| Compound | Space group | Method | Splitting of the top two valence bands [eV] |
|---|---|---|---|
| K₂NaSbF₆ | P2₁/c | r2SCAN meta-GGA | 0.00 |
| Rb₂PtTeS | Imm2 | r²SCAN+rVV10 | 0.38 |
| ZnSnF₄ | P1 | r2SCAN meta-GGA | 1.08 |
| PrTaO₄ | P2₁/c | r2SCAN meta-GGA | 0.00 |
| Ba₃(BH₄)₃(BO₃) | Cmc2₁ | r2SCAN meta-GGA | 0.00 |
| C7H14Cl2O3 | Pmn21 | r²SCAN+rVV10 | 0.00 |
| Rb2NaBr3 | C2/c | r²SCAN+rVV10 | 0.01 |
| NaAcPo₂ | R-3m | r²SCAN+rVV10 | 0.06 |
| Li₂In₂GeSe₆ | Cc | r²SCAN+rVV10 | 0.00 |
| RbY(SO₄)₂ | P-3 | r2SCAN meta-GGA | 0.00 |
| RaSrZrSnO₆ | F-43m | r2SCAN meta-GGA | 0.00 |
| Ba₂SrS₃ | Immm | r²SCAN+rVV10 | 0.00 |
| C12H13N5O5 | P21 | r²SCAN+rVV10 | 0.00 |
| pyrargyrite (Ag₃SbS₃) | R3c | r2SCAN meta-GGA | 1.11 |
| Hg₃SbI₃ | Pm | r²SCAN+rVV10 | 0.30 |
| Sr₂ZnN₂ | I4/mmm | r2SCAN meta-GGA | 0.00 |
| KBN₂H₆ | P2₁ | r²SCAN+rVV10 | 0.02 |
| ErMoO₄Cl | C2/m | r2SCAN meta-GGA | 0.25 |
| Tl₂HgSiSe₄ | I-42m | r²SCAN+rVV10 | 0.47 |
| CaNbF₇ | P2₁/m | r2SCAN meta-GGA | 0.11 |
| Si₂NCl₅ | P2₁/c | r²SCAN+rVV10 | 0.00 |
| CsNa₂CuS₂ | I4/mmm | r²SCAN+rVV10 | 0.00 |
| Cs₂Ti₅O₁₁ | C2/m | r2SCAN meta-GGA | 0.00 |
| MgSnP2 | I-42d | r2SCAN meta-GGA | 0.01 |
| BaPb₃Br₄F₄ | P4mm | r2SCAN meta-GGA | 0.10 |
| Zn₂P₄O₁₂·8H₂O | P-1 | r2SCAN meta-GGA | 0.01 |
| ordered Cs₀.₅K₀.₅BF₄ | R-3m | r2SCAN meta-GGA | 0.00 |
| Rb₆SbO₅Cl | F-43m | r²SCAN+rVV10 | 0.00 |
| C15H17BrN2O4 | P21 | r²SCAN+rVV10 | 0.00 |
| defect chalcopyrite CdGa₂Se₄ | I-4 | r²SCAN+rVV10 | 0.00 |
| CsNa₃PbO₄ | P-1 | r2SCAN meta-GGA | 0.00 |
| Rb2Cr2O7 | C2/c | r2SCAN meta-GGA | 0.00 |